YHfCo₄ (F4̄3m, no. 216), neutral Co on the Hf site (CoHf), 24-atom supercell; DFT (r2SCAN); average outward movement of the atoms coordinating the defect site: -0.033 angstrom; maximum host-atom displacement: 0.187 angstrom
Ca5Pd2Ge (Fmmm), neutral Ca vacancy (site 1 of 3), 32-atom cell; DFT (r2SCAN); average outward movement of the atoms coordinating the defect site: 0.143 angstrom; maximum host-atom displacement: 0.212 angstrom
HfNi₁₁P (C2/m, no. 12), neutral vacant Ni site (VNi) (next to 2 Hf, 9 Ni and 1 P), 26-atom supercell; DFT (r2SCAN); average outward movement of the atoms coordinating the defect site: -0.038 angstrom; maximum host-atom displacement: 0.181 angstrom
Cd3S2Te (P63mc), neutral Cd-on-Te antisite, 48-atom cell; DFT (r2SCAN); average outward movement of the atoms coordinating the defect site: 0.026 angstrom; maximum host-atom displacement: 0.144 angstrom
Ru₅Rh₇ (P2/m, no. 10), neutral vacant Rh site (VRh) (next to 10 Rh and 2 Ru), 24-atom supercell; DFT (r2SCAN); average outward movement of the atoms coordinating the defect site: -0.017 angstrom; maximum host-atom displacement: 0.028 angstrom
Ni₇B₃ (P6₃mc, no. 186), neutral B on the Ni site (BNi) (site 2 of 3), 40-atom supercell; DFT (r2SCAN); average outward movement of the atoms coordinating the defect site: -0.592 angstrom; maximum host-atom displacement: 1.108 angstrom
Y2Sc4InN7 (Imm2), neutral In-on-Y antisite (site 2 of 2), 28-atom cell; DFT (r2SCAN); average outward movement of the atoms coordinating the defect site: 0.000 angstrom; maximum host-atom displacement: 0.026 angstrom
CaAuAl (Pnma, no. 62), neutral Ca on the Au site (CaAu), 24-atom supercell; DFT (r2SCAN); average outward movement of the atoms coordinating the defect site: 0.298 angstrom; maximum host-atom displacement: 0.368 angstrom
ordered In₀.₇₅Al₀.₂₅N (Pmn2₁, no. 31), neutral vacant N site (VN) (site 2 of 4), 32-atom supercell; DFT (r2SCAN) (remark: doubtful: the result may have an error that comes from the set-up or the analysis); average outward movement of the atoms coordinating the defect site: 0.156 angstrom
Mg₄SnSiO₈ (C2/m, no. 12), neutral vacant O site (VO) (next to 3 Mg and 1 Si), 28-atom supercell; hybrid DFT (HSE06); average outward movement of the atoms coordinating the defect site: 0.000 angstrom; maximum host-atom displacement: 0.063 angstrom
Zr₃CoPtNiAl₃ (P3, no. 143), neutral vacant Zr site (VZr), 27-atom supercell; DFT (r2SCAN); average outward movement of the atoms coordinating the defect site: -0.071 angstrom; maximum host-atom displacement: 0.468 angstrom
CoNi₃Cu₄ (P4mm, no. 99), neutral vacant Co site (VCo), 32-atom supercell; DFT (r2SCAN); average outward movement of the atoms coordinating the defect site: -0.029 angstrom; maximum host-atom displacement: 0.056 angstrom
MgAu₅Ag₂ (C2/m, no. 12), neutral vacant Mg site (VMg), 32-atom supercell; DFT (r2SCAN); average outward movement of the atoms coordinating the defect site: -0.030 angstrom; maximum host-atom displacement: 0.034 angstrom
SrBiAs (Cmcm, no. 63), neutral vacant Bi site (VBi), 30-atom supercell; DFT (r2SCAN); average outward movement of the atoms coordinating the defect site: -0.072 angstrom
HfZrTi₂Si₈ (Pm, no. 6), neutral vacant Si site (VSi) (site 8 of 8), 24-atom supercell; DFT (r2SCAN); average outward movement of the atoms coordinating the defect site: 0.013 angstrom; maximum host-atom displacement: 0.117 angstrom
AgC₂N₂H₄S (P1̄, no. 2), neutral vacant H site (VH) (site 1 of 4), 60-atom supercell; DFT-PBEsol; average outward movement of the atoms coordinating the defect site: 0.085 angstrom; maximum host-atom displacement: 0.246 angstrom
La3IrIn3Sn2 (P31m), neutral La vacancy, 27-atom cell; DFT (r2SCAN); average outward movement of the atoms coordinating the defect site: -0.040 angstrom; maximum host-atom displacement: 0.250 angstrom
ZrNb₂P (Cmcm, no. 63), neutral Zr on the Nb site (ZrNb), 24-atom supercell; DFT (r2SCAN); average outward movement of the atoms coordinating the defect site: 0.030 angstrom; maximum host-atom displacement: 0.054 angstrom
Mn₃FeP₂ (Pmc2₁, no. 26), neutral Fe on the P site (FeP) (site 2 of 2), 24-atom supercell; DFT-PBEsol; average outward movement of the atoms coordinating the defect site: -0.020 angstrom; maximum host-atom displacement: 0.050 angstrom
quadruple perovskite Fe₄Cu₃CdO₁₂, neutral vacant O site (VO), 40-atom supercell; DFT (r2SCAN); average outward movement of the atoms coordinating the defect site: 0.077 angstrom; maximum host-atom displacement: 0.185 angstrom
V2CoAl (I4/mmm), neutral V vacancy (next to 5 Al, 4 Co and 5 V), 32-atom cell; DFT-PBEsol; average outward movement of the atoms coordinating the defect site: -0.012 angstrom; maximum host-atom displacement: 0.180 angstrom
TiV2N (P4/nmm), neutral V-on-Ti antisite, 32-atom cell; DFT (r2SCAN); average outward movement of the atoms coordinating the defect site: -0.007 angstrom; maximum host-atom displacement: 0.032 angstrom
HfRhPdSn (F4̄3m, no. 216), neutral vacant Hf site (VHf), 32-atom supercell; DFT (r2SCAN); average outward movement of the atoms coordinating the defect site: 0.121 angstrom; maximum host-atom displacement: 0.163 angstrom
SnSiGe2 (Pm), neutral Sn vacancy (next to 3 Ge and 1 Sn), 32-atom cell; DFT (r2SCAN); average outward movement of the atoms coordinating the defect site: -0.375 angstrom; maximum host-atom displacement: 0.517 angstrom